Calculations on the reaction Si-Si + HCl → Si-Cl + H-Si of one molecule with one Si-Si bond in hydrogenated amorphous silicon, with 10% H (modelled as H12Si108) (at one 2.33 Å bond picked for a low transition state, with the attacked Si bonded to 4 Si, and the leaving Si to 4 Si at angles of 89°, 111° and 134° to the bond) with r2SCAN+rVV10 (remark: a learned potential made the glass; some cells of the glass have a lower form) yield a zero-point correction to the energy of the molecule beside the bond before it reacts (relative to the free gas and the empty glass) of 0.02 eV and a zero-point correction to the reaction energy (from the free gas and the empty glass) of 0.05 eV.
Calculations on the reaction Zn-O + H2 → Zn-H + H-O of one molecule with one Zn-O bond in non-crystalline Zn2SiO4 (attack at Zn in 5-fold O coordination, breaking a typical 2.07 Å bond to O, which has 1 Si and 3 Zn nearest neighbors and bond angles of 96°, 117° and 121° with that bond) with r2SCAN+rVV10 (remark: a learned potential made the glass) yield a zero-point correction to the energy of the molecule beside the bond before it reacts (relative to the free gas and the empty glass) of 0.18 eV.
With r2SCAN+rVV10, we obtain for the reaction Si-H + H2S → Si-SH + H2 of one molecule with one Si-H bond in hydrogenated amorphous silicon carbide (SiC:H) with 42% H (modelled as Si40C44H60) (at one 1.48 Å bond picked as typical, with the attacked Si bonded to 1 H, 1 C and 2 Si, and the leaving H to 1 Si) (remark: the glass is a bond-switching model) a zero-point correction to the energy of the molecule beside the bond before it reacts (relative to the free gas and the empty glass) of 0.07 eV, a zero-point correction to the transition-state energy (relative to the free gas and the empty glass) of 0.00 eV and a zero-point correction to the reaction energy (from the free gas and the empty glass, with the by-product removed to the gas) of -0.10 eV.
Calculations on the reaction Nb-O + NH3 → Nb-NH2 + H-O of one molecule with one Nb-O bond in non-crystalline Nb2O5 (attack on Nb bonded to 6 O, cleaving one typical 2 Å bond to O that bridges 2 Nb at 148°) with r2SCAN+rVV10 (remark: a learned potential made the glass; other bonds change too) yield a zero-point correction to the energy of the molecule beside the bond before it reacts (relative to the free gas and the empty glass) of 0.15 eV.
Calculations on the reaction Si-C + H2S → Si-SH + H-C of one molecule with one Si-C bond in amorphous SiOCN with 11% H (modelled as Si40O40N18C10H14) (at one 1.98 Å bond picked for a low transition state and for a low product, with the attacked Si bonded to 2 O, 1 N and 1 C, and the leaving C to 2 H and 2 Si at angles of 97°, 109° and 140° to the bond) with r2SCAN+rVV10 (remark: the glass is a bond-switching model; includes a lasting rearrangement of the glass) yield a zero-point correction to the energy of the molecule beside the bond before it reacts (relative to the free gas and the empty glass) of 0.06 eV, a zero-point correction to the transition-state energy (relative to the free gas and the empty glass) of -0.04 eV and a zero-point correction to the reaction energy (from the free gas and the empty glass) of 0.17 eV.